First-principles data

- Zn₅Cu₄Ag [P4/mmm, tetragonal], (110) surface plane, 6.0 Å film: r2SCAN+D3(BJ)-ATM surface energy γ 1.5 J m-2
- CaCs₂Cl₂I₂ [I4/mmm, tetragonal], (100) surface plane, 8.1 Å film: HSE06 hybrid DFT surface energy γ 0.2 J m-2
- AgScY₂ [P4/mmm, tetragonal], (110) surface plane, 9.9 Å film: HISS (remark: doubtful: it includes the strain energy of another functional's geometry) surface energy γ 0.9 J m-2
- CsCl-type uranium arsenide, (110) surface plane, 12.2 Å film: MACE-MPA-0 (machine-learned potential) surface energy γ 0.9 J m-2
- Co2Cu5 [R-3m], (11-20) surface, 6.2 Å film: optPBE-vdW (remark: doubtful: it includes the strain energy of another functional's geometry) surface energy γ 1.9 J m-2
- WNb₂HfN₄ [P6̄m2, hexagonal], (112̄0) surface plane, 4.5 Å film: HSE06 hybrid DFT (remark: doubtful: it includes the strain energy of another functional's geometry) surface energy γ 2.2 J m-2
- Zr3Sn [Cmcm], (001) surface, 10.3 Å film: PET-OMat-S (machine-learned potential) surface energy γ 1.3 J m-2
- In₈Se [I4/mmm, tetragonal], (100) surface plane, 11.3 Å film: r2SCAN meta-GGA surface energy γ 0.3 J m-2